DFT results

Compound	Symmetry	System	observed	Theory	Remark	Result
MnP-type PdSi	Pnma	-	-	WC	-	density of states within about 0.2 eV of the Fermi level 0.235 states/eV per atom
NbN	I41md	neutral Nb-site vacancy, 36-atom cell, N-rich growth conditions	-	MACE-MPA-0 (machine-learned potential)	-	formation energy 0.1 eV
TaSiC2	P63mc	-	-	PET-MAD-S 1.6 (machine-learned potential)	without LO-TO splitting	highest zone-center phonon frequency 780 cm-1
Ni2Si	Pnma	(100)-oriented surface, 5.0 Å thick film	-	r2SCAN	doubtful: it includes the strain energy of another functional's geometry	surface energy 1.9 J/m2
MoW3S7Te	Cm	-	-	PBE+D3(BJ)	-	formation energy -0.8 eV/atom
Zn4MgS2O3	Cm	-	-	r2SCAN	-	volume 15 Å³/atom
Si7Ge6Sn	Cm	neutral Si-site vacancy (site 7 of 7), supercell size: 42 atoms	-	r2SCAN	-	computed gap between filled and empty levels 0.000 eV
rutile HfO2	-	(001)-oriented surface, 6.4 Å thick film	bulk HfO2 (phase not stated): smallest direct gap = 5.9 eV	HSE06@PBE	-	computed smallest direct gap 5.892 eV